SrCu2O3 (Cmmm), Lu_{Sr}, 1 in 6
functional: GGA-PBEsol
density of states within about 0.4 eV of the Fermi energy: 0.316 states/eV per atom

bcc iron (Im-3m), Ta_{Fe}, 6.25% Ta
functional: r²SCAN
density of states within about 0.4 eV of the Fermi energy: 0.697 states/eV per atom
spin polarization near EF: -30.03 %
net spin magnetic moment per cell: 35.08 μ_B
maximum spin magnetic moment on a single atom: 2.705 μ_B

NbW3Mo8 (Cmmm), vanadium-for-molybdenum substitution (next to 6 Mo and 2 Nb), 4.17% V
functional: optB88-vdW
remark: doubtful
density of states within about 0.4 eV of the Fermi energy: 0.540 states/eV per atom

chromium gallium carbide MAX phase, B_{C}, 25% B
functional: GGA-PBEsol
density of states within about 0.4 eV of the Fermi energy: 0.879 states/eV per atom
spin polarization near EF: 1.33 %
net spin magnetic moment per cell: 0.464 μ_B
maximum spin magnetic moment on a single atom: 0.218 μ_B

Pd2Cu3Ga8 (Cmmm), Si_{Ga} (next to 4 Cu, 4 Ga and 2 Pd), 1 in 16
functional: r2SCAN+SOC
density of states within about 0.4 eV of the Fermi energy: 0.292 states/eV per atom

Mo3Al8 (C2/m)
functional: LDA
density of states within about 0.4 eV of the Fermi energy: 0.208 states/eV per atom

CsPdF6 (R-3m), Ir_{Pd}, 1 in 8
functional: r²SCAN
density of states within about 0.4 eV of the Fermi energy: 0.648 states/eV per atom
spin polarization near EF: -35.11 %
net spin magnetic moment per cell: 3.193 μ_B
maximum spin magnetic moment on a single atom: 1.369 μ_B

Ti2NbRh3 (P4/mmm), neutral Rh_{Ti}, 24-atom cell
functional: r2SCAN+SOC
density of states within about 0.4 eV of the Fermi energy: 0.760 states/eV per atom

MoRh3Al2 (P4/mmm)
functional: HSE
density of states within about 0.4 eV of the Fermi energy: 0.251 states/eV per atom

Fe2Pd9Ni (P4/mmm), neutral Fe vacancy, 48-atom cell
functional: GGA-PBEsol
density of states within about 0.4 eV of the Fermi energy: 1.155 states/eV per atom
spin polarization near EF: -35.09 %
maximum spin magnetic moment on a single atom: 3.297 μ_B

Ti4MnCu (P4/mmm), Zr substituting for Ti (13-fold site), 1 in 16
functional: r2SCAN+SOC
density of states within about 0.4 eV of the Fermi energy: 1.228 states/eV per atom

MgSc2Au (P4/mmm), neutral Mg-on-Au antisite, 32-atom cell
functional: r²SCAN
density of states within about 0.4 eV of the Fermi energy: 0.644 states/eV per atom

Au4Ag3Al (P4/mmm), neutral Al_{Au} (12-fold site), 32-atom cell
functional: r2SCAN+D3(BJ)
density of states within about 0.4 eV of the Fermi energy: 0.258 states/eV per atom

Ba3MgAg3 (P-1), neutral Mg vacancy, 28-atom cell
functional: HSE
density of states within about 0.4 eV of the Fermi energy: 0.590 states/eV per atom

NbCoB2 (Pnma), Rh_{Co}, 1 in 8
functional: GGA-PBEsol
density of states within about 0.4 eV of the Fermi energy: 0.535 states/eV per atom

AlB2-type scandium diboride
functional: MN12-L
density of states within about 0.4 eV of the Fermi energy: 0.271 states/eV per atom